Calculated properties

compound; case; theory; remark; result
a-SiO2 with an OH site density of 4.1 sites/nm²; "MoO2Br2 adsorbed on a full inhibitor layer of (dimethylamino)trimethylsilane (bound by SiMe3(NMe2) + H* → SiC3H9* + C2H7N; 2.8 per nm²), less one molecule per cell,, 10 Pa gas pressure, 1.45 nm² cell"; transition-state theory on optB88-vdW//r2SCAN+rVV10; "not checked against measurements; one patch of a glass that a learned potential made; the slab has a lower form; with estimated vibrations"; base-10 logarithm of the equilibrium fractional coverage of the intact adsorbate at 400 °C, without reactions -8.8
clean Cu(111) surface; "tricarbonyl(trimethylenemethane)ruthenium adsorbed on a full inhibitor layer of iodoethane (bound by EtI → C2H5* + I*; 2.7 per nm²), 10 Pa gas pressure, 1.48 nm² cell"; transition-state theory on rev-vdW-DF2//r2SCAN+rVV10; "not checked against measurements; with estimated vibrations"; base-10 logarithm of the equilibrium fractional coverage of the intact adsorbate at 250 °C, without reactions -11.0
clean W(110) surface; "pentakis(dimethylamido)tantalum adsorbed on a full inhibitor layer of acetic acid (bound by AcOH → C2H3O2* + ½ H2; 7.4 per nm²), less one molecule per cell,, 10 Pa gas pressure, 1.48 nm² cell"; transition-state theory on optB88-vdW//r2SCAN+rVV10; "not checked against measurements; with estimated vibrations"; base-10 logarithm of the equilibrium fractional coverage of the intact adsorbate at 250 °C, without reactions -9.0
hydroxylated monoclinic ZrO2(-111), with 4.5 bridging OH per nm²; "HfCl4 adsorbed on a full inhibitor layer of trimethoxy(propyl)silane (bound by Si(nPr)(OMe)3 + H* → SiC5H13O2* + CH4O; 2.3 per nm²), 1.33 nm² cell, gas at 10 Pa"; transition-state theory on HSE06-D3(BJ)//r2SCAN+rVV10; "not checked against measurements; with estimated vibrations"; base-10 logarithm of the equilibrium fractional coverage of the intact adsorbate at 250 °C, without reactions -8.0
bare Ru(0001); "pentakis(dimethylamido)tantalum adsorbed on a full inhibitor layer of aniline (bound by aniline → C6H6N* + ½ H2; 1.9 per nm²), less one molecule per cell,, 1.57 nm² cell, gas at 10 Pa"; transition-state theory on rev-vdW-DF2//r2SCAN+rVV10; "not checked against measurements; with estimated vibrations"; base-10 logarithm of the equilibrium fractional coverage of the intact adsorbate at 250 °C, without reactions -6.3
a-HfO2 with an OH site density of 6.7 sites/nm²; tris(dimethylamino)(methyl)silane adsorbed, 10 Pa gas pressure, 1.19 nm² cell; transition-state theory on optB88-vdW//r2SCAN+rVV10; "not checked against measurements; one patch of a glass that a learned potential made"; base-10 logarithm of the equilibrium fractional coverage of the intact adsorbate at 250 °C, without reactions -3.6
AlN(0001) with a mixed 3:1 NH2:NH3 termination, one group on every top Al atom; bis(cyclopentadienyl)dihydridomolybdenum adsorbed, 10 Pa gas pressure, 1.00 nm² cell; transition-state theory on HSE06-D3(BJ)//r2SCAN+rVV10; "not checked against measurements; the polar slab has an unscreened field"; base-10 logarithm of the equilibrium fractional coverage of the intact adsorbate at 250 °C, without reactions -6.6
dimerized Si(100)-(2×1) surface saturated with one Cl atom per dimer atom; SiHCl3 adsorbed, 10 Pa gas pressure, 1.18 nm² cell; transition-state theory on rev-vdW-DF2//r2SCAN+rVV10; not checked against measurements; base-10 logarithm of the equilibrium fractional coverage of the intact adsorbate at 250 °C, without reactions -10.2
clean TiN (100) facet; "MoCl5 adsorbed on a full inhibitor layer of hexanethiol (bound by HexSH → C6H13S* + ½ H2; 5.6 per nm²), less one molecule per cell,, 10 Pa gas pressure, 1.78 nm² cell"; transition-state theory on optB88-vdW//r2SCAN+rVV10; "not checked against measurements; the adsorbed precursor is ionized, so this holds only at about one per cell; with estimated vibrations"; base-10 logarithm of the equilibrium fractional coverage of the intact adsorbate at 400 °C, without reactions -4.5
β-Si3N4(0001) with mixed OH/NH termination (6.0 and 6.0 groups per nm², respectively); trichloro(cyclopentadienyl)hafnium adsorbed, 10 Pa gas pressure, 1.50 nm² cell; transition-state theory on HSE06-D3(BJ)//r2SCAN+rVV10; "not checked against measurements; includes a surface proton's move; the slab has a lower form"; base-10 logarithm of the equilibrium fractional coverage of the intact adsorbate at 250 °C, without reactions -3.0
a-Al2O3 with an OH site density of 7.2 sites/nm²; "dicarbonyl(methylcyclopentadienyl)(nitrosyl)molybdenum adsorbed on a full inhibitor layer of acetylacetone (enol) (bound by Hacac + OH* → C5H7O2* + H2O; 3.6 per nm²), less one molecule per cell,, 10 Pa gas pressure, 1.11 nm² cell"; transition-state theory on ωB97M-V//r2SCAN+rVV10; "not checked against measurements; one patch of a glass that a learned potential made; the slab has a lower form; with estimated vibrations"; base-10 logarithm of the equilibrium fractional coverage of the intact adsorbate at 250 °C, without reactions -7.7
clean Mo(110) surface; "tricarbonyl(cycloheptatriene)molybdenum adsorbed on a full inhibitor layer of butanethiol (bound by BuSH → C4H9S* + ½ H2; 5.9 per nm²), 10 Pa gas pressure, 1.54 nm² cell"; transition-state theory on optB88-vdW//r2SCAN+rVV10; "not checked against measurements; with estimated vibrations"; base-10 logarithm of the equilibrium fractional coverage of the intact adsorbate at 250 °C, without reactions -9.0